formula; symmetry; system; method; remark; result
monoclinic zirconium dioxide; P2₁/c, monoclinic; point defect Ag_{Zr}, charge 0, spin 1/2, about C1 symmetry, nucleus: O with 2 Zr at 2.08 to 2.12 Å and 1 O at 2.36 Å, with the most spin; r²SCAN on HSE06 geometries; "a lower, rearranged state exists; in a test radical the isotropic part was over 25% off the all-electron value"; "a_iso(¹⁷O) -87.4 MHz; ¹⁷O dipolar hyperfine coupling T (A∥ = a_iso + 2T) -111 MHz"
monoclinic hafnia; -; Cuᵢ-Sn_{Hf} pair, charge +2, spin 1/2, about C1 symmetry, nucleus: O with 1 Cu at 1.91 Å and 3 Hf at 2.15 to 2.21 Å, 1.91 Å from the atom with the most spin; r²SCAN on HSE06 geometries; in a test radical the isotropic part was over 25% off the all-electron value; "a_iso(¹⁷O) -43.4 MHz; ¹⁷O dipolar hyperfine coupling T (A∥ = a_iso + 2T) -18.5 MHz"
alpha-aluminum oxide; R-3c, rhombohedral; V_{O}-Y_{Al} pair, charge +1, spin 1/2, about C1 symmetry, nucleus: O with 4 Al at 1.87 to 1.96 Å, 3.29 Å from the atom with the most spin; DD-PBE0 on HSE06 geometries; -; "a_iso(¹⁷O) -31.9 MHz; ¹⁷O dipolar hyperfine coupling T (A∥ = a_iso + 2T) -5.98 MHz; ¹⁷O quadrupole coupling constant 2.22 MHz; net spin within the atom's Voronoi cell 0.051 electrons"